## initially adsorbate-free Cu(110) slab with Br added at an areal density of 2.8 nm⁻², recoil ejection of Br from the surface, Br knocked outward at 0° to the surface normal, no atom higher, 2 Br-Cu bonds to the substrate, 0.72 nm² supercell at 0 K
r²SCAN results
mean Br–Cu anchoring bond length, pre-kick: 2.37 angstrom
atoms-in-molecules (AIM) charge on the kicked Br before the impulse: -0.45 e
average Bader charge on the bonded Cu neighbours prior to recoil: 0.17 e